{"formula": "NbW2MoSe8", "sg": "#156", "xc": "PBE+D3(BJ)", "density of electronic states g(E) within roughly 0.4 eV on either side of the Fermi level [states/eV per atom]": 0.217}
{"formula": "Zr3O", "sg": "#155", "case": "uniaxial [11-20] strain of -3%", "xc": "vdW-DF-cx", "density of electronic states g(E) within roughly 0.4 eV on either side of the Fermi level [states/eV per atom]": 0.633}
{"formula": "niobium metal", "sg": "#139", "xc": "PBE", "density of electronic states g(E) within roughly 0.4 eV on either side of the Fermi level [states/eV per atom]": 1.128}
{"formula": "spinel nickel cobalt sulphide", "xc": "PBEsol", "density of electronic states g(E) within roughly 0.4 eV on either side of the Fermi level [states/eV per atom]": 0.521}
{"formula": "HfAg3", "sg": "#194", "xc": "LDA (VWN)", "density of electronic states g(E) within roughly 0.4 eV on either side of the Fermi level [states/eV per atom]": 0.946}
{"formula": "ordered MoSe0.5Te1.5", "sg": "#6", "xc": "r²SCAN+D3(BJ)", "density of electronic states g(E) within roughly 0.4 eV on either side of the Fermi level [states/eV per atom]": 0.297}
{"formula": "NbSn2", "sg": "#70", "case": "uniaxially strained by +2.4% along [001], zero transverse strain", "xc": "r2SCAN", "density of electronic states g(E) within roughly 0.4 eV on either side of the Fermi level [states/eV per atom]": 0.493}
{"formula": "La2Zn17", "sg": "#166", "xc": "rev-vdW-DF2", "density of electronic states g(E) within roughly 0.4 eV on either side of the Fermi level [states/eV per atom]": 0.260}
{"formula": "Ge9Si2C5", "sg": "Pm", "case": "at 4 GPa", "xc": "GFN1-xTB (tight binding)", "density of electronic states g(E) within roughly 0.4 eV on either side of the Fermi level [states/eV per atom]": 0.219}
{"formula": "Zr5HfCN5", "sg": "#156", "xc": "PBE", "density of electronic states g(E) within roughly 0.4 eV on either side of the Fermi level [states/eV per atom]": 0.288}
{"formula": "Ta3Hf5Si8", "sg": "#25", "xc": "r2SCAN", "density of electronic states g(E) within roughly 0.4 eV on either side of the Fermi level [states/eV per atom]": 0.451}
{"formula": "Ti2TaMoAl12", "sg": "P4/mmm", "case": "+4.5% shear strain between [110] and [001]", "xc": "r²SCAN+rVV10", "density of electronic states g(E) within roughly 0.4 eV on either side of the Fermi level [states/eV per atom]": 0.288}
{"formula": "LuSbP", "sg": "#5", "case": "in the LuSbAs lattice", "xc": "vdW-DF-cx", "density of electronic states g(E) within roughly 0.4 eV on either side of the Fermi level [states/eV per atom]": 0.287}
{"formula": "Hf2TiN3", "sg": "C2/m", "xc": "AM05", "density of electronic states g(E) within roughly 0.4 eV on either side of the Fermi level [states/eV per atom]": 0.337}
{"formula": "MoWO5", "sg": "#63", "xc": "vdW-DF-cx+U", "density of electronic states g(E) within roughly 0.4 eV on either side of the Fermi level [states/eV per atom]": 0.387}
{"formula": "InB2As3", "sg": "#187", "case": "at 2 GPa", "xc": "PBE+D3(BJ)", "density of electronic states g(E) within roughly 0.4 eV on either side of the Fermi level [states/eV per atom]": 0.292}